Simulation summary

orthorhombic Al2As3Ga2P (space group Fmm2, #42), (001)-plane biaxial strain: -1.5%; r2SCAN+D4 (remark: without LO-TO splitting); highest optical phonon frequency at Γ 430 cm-1